Calculated properties

## RuCo2Zr6 [Immm]
DFT (r2SCAN) results
imaginary dielectric function ε2 (interband only) at 3 eV: 18
imaginary dielectric function ε2 (interband only) at 5 eV: 9.7

## La2ScPt4Ga3 [P-4m2]
DFT (r2SCAN) results
imaginary dielectric function ε2 (interband only) at 0.5 eV: 82
imaginary dielectric function ε2 (interband only) at 0.75 eV: 50
imaginary dielectric function ε2 (interband only) at 1 eV: 35
imaginary dielectric function ε2 (interband only) at 1.25 eV: 27
imaginary dielectric function ε2 (interband only) at 1.5 eV: 18
imaginary dielectric function ε2 (interband only) at 2 eV: 13

## Pt3Si [P21/m]
DFT (r2SCAN) results
imaginary dielectric function ε2 (interband only) at 3 eV: 11
imaginary dielectric function ε2 (interband only) at 5 eV: 8.5

## Ga3PtY2 [Cm]
DFT (r2SCAN) results
imaginary dielectric function ε2 (interband only) at 0.5 eV: 48
imaginary dielectric function ε2 (interband only) at 0.75 eV: 40
imaginary dielectric function ε2 (interband only) at 1 eV: 34
imaginary dielectric function ε2 (interband only) at 1.25 eV: 26
imaginary dielectric function ε2 (interband only) at 1.5 eV: 23
imaginary dielectric function ε2 (interband only) at 2 eV: 20

## Ag6ZnAl5 [C2/m]
DFT (r2SCAN) results
imaginary dielectric function ε2 (interband only) at 0.5 eV: 47
imaginary dielectric function ε2 (interband only) at 0.75 eV: 32
imaginary dielectric function ε2 (interband only) at 1 eV: 32
imaginary dielectric function ε2 (interband only) at 1.25 eV: 36
imaginary dielectric function ε2 (interband only) at 1.5 eV: 38
imaginary dielectric function ε2 (interband only) at 2 eV: 32

## Rh2Ni2La3As4 [P-3m1]
DFT (r2SCAN) results
imaginary dielectric function ε2 (interband only) at 0.5 eV: 22
imaginary dielectric function ε2 (interband only) at 0.75 eV: 33
imaginary dielectric function ε2 (interband only) at 1 eV: 23
imaginary dielectric function ε2 (interband only) at 1.25 eV: 18
imaginary dielectric function ε2 (interband only) at 1.5 eV: 16
imaginary dielectric function ε2 (interband only) at 2 eV: 14

## IrCa [P63/mmc]
DFT (r2SCAN) results
imaginary dielectric function ε2 (interband only) at 0.5 eV: 3.1
imaginary dielectric function ε2 (interband only) at 0.75 eV: 4.2
imaginary dielectric function ε2 (interband only) at 1 eV: 5.2
imaginary dielectric function ε2 (interband only) at 1.25 eV: 5.3
imaginary dielectric function ε2 (interband only) at 1.5 eV: 7.1
imaginary dielectric function ε2 (interband only) at 2 eV: 11

## AgBa2Te4 [P-4m2]
r²SCAN+rVV10 results
imaginary dielectric function ε2 (interband only) at 0.5 eV: 14
imaginary dielectric function ε2 (interband only) at 0.75 eV: 4.8
imaginary dielectric function ε2 (interband only) at 1 eV: 2.3
imaginary dielectric function ε2 (interband only) at 1.25 eV: 2.4
imaginary dielectric function ε2 (interband only) at 1.5 eV: 0.75
imaginary dielectric function ε2 (interband only) at 2 eV: 0.45

## Ag5BS4 [Pmmn]
DFT (r2SCAN) results
imaginary dielectric function ε2 (interband only) at 0.5 eV: 0.01
imaginary dielectric function ε2 (interband only) at 0.75 eV: 0.11
imaginary dielectric function ε2 (interband only) at 1 eV: 0.98
imaginary dielectric function ε2 (interband only) at 1.25 eV: 2.7
imaginary dielectric function ε2 (interband only) at 1.5 eV: 4.4
imaginary dielectric function ε2 (interband only) at 2 eV: 3.9

## CoSrSi2 [Cmcm]
DFT (r2SCAN) results
imaginary dielectric function ε2 (interband only) at 0.5 eV: 34
imaginary dielectric function ε2 (interband only) at 0.75 eV: 34
imaginary dielectric function ε2 (interband only) at 1 eV: 23
imaginary dielectric function ε2 (interband only) at 1.25 eV: 21
imaginary dielectric function ε2 (interband only) at 1.5 eV: 15
imaginary dielectric function ε2 (interband only) at 2 eV: 9.3

## Ca2RuGa [R3m]
r²SCAN+rVV10 results
imaginary dielectric function ε2 (interband only) at 3 eV: 5.6
imaginary dielectric function ε2 (interband only) at 5 eV: 2.8

## Cu3MgCa2 [R-3m]
DFT (r2SCAN) results
imaginary dielectric function ε2 (interband only) at 3 eV: 5.4
imaginary dielectric function ε2 (interband only) at 5 eV: 4.0